| compound | functional | remark | barrier height ΦBn [eV] | barrier height ΦBp [eV] | expt. |
|---|---|---|---|---|---|
| Fm-3m Al(110) on F-43m GaN(110) | r2SCAN+rVV10 with HSE06 band edges | this method failed a lab check: a barrier's change between two metals on one substrate | 0.701 | 2.30 | Al on GaN: Schottky barrier for electrons = 0.8 eV (chemically cleaned, air-exposed surface, SXPS), Schottky barrier for holes = 2.5 eV (p-type, chemically cleaned, air-exposed, SXPS) |